| Crystal | Case | Method | Remark | Solution energy (taking up monoclinic TaON and giving off monoclinic HfO2) [eV per Ta] |
|---|---|---|---|---|
| free-standing (001) slab of polar orthorhombic (Pca21) HfO₂ with 6 cation layers | polar axis c, 1×2 cell, with 2 × (OH⁻ added on the positive face and H⁺ added on the negative face), doped with 1 Ta for Hf and 1 N for O per 52 Å² cell, dopants in the middle layers | r2SCAN+rVV10 | not checked against measurements | 0.525 |